Simulation summary

At the HSEsol level, cubic NaK<sub>2</sub>P (Fm-3m, #225) shows a calculated smallest direct gap of 0.941 eV.